- CuGa3Sb2Se2 in P-4m2: PET-OMat-S (machine-learned potential) second-order elastic constant C44 34.32 GPa, Hill-averaged Poisson ratio 0.277, longitudinal sound velocity vl (polycrystalline) 3.998 km/s, S-wave velocity of the polycrystalline material 2.221 km/s, Debye temperature from elastic constants 247.8 K
- La2RuTe in R-3m: r2SCAN meta-GGA mean atomic volume 30.1 Å^3/atom